First-principles data

DFT (r2SCAN) gives H_i–Mg_Si in 4H-silicon carbide a binding energy (positive if they attract) (Mg_Si(0) + H_i(+1) → Mg_Si–H_i(+1)) of 1.47 eV, a binding energy (positive if they attract) (Mg_Si(-1) + H_i(+1) → Mg_Si–H_i(0)) of 1.90 eV and a binding energy (positive if they attract) (Mg_Si(-2) + H_i(+1) → Mg_Si–H_i(-1)) of 2.37 eV.
hybrid DFT (HSE06) predicts that Zn_Ga–O_As in zinc-blende gallium arsenide (F-43m, No. 216) has a binding energy (positive if they attract) (Fermi level at the valence band's top) of 0.78 eV, a binding energy (positive if they attract) (Fermi level at mid-gap) of 0.78 eV and a binding energy (positive if they attract) (between neutral defects) of 1.82 eV.
hybrid DFT (HSE06) gives O_i–O_i in ferroelectric orthorhombic hafnium oxide a binding energy (positive if they attract) (between neutral defects) of 0.17 eV.
DFT (r2SCAN) gives Hf_Al–Ga_Al in theta-alumina a binding energy (positive if they attract) (Ga_Al(0) + Hf_Al(+1) → Ga_Al–Hf_Al(+1)) of -0.02 eV and a binding energy (positive if they attract) (Ga_Al(0) + Hf_Al(-1) → Ga_Al–Hf_Al(-1)) of 0.79 eV.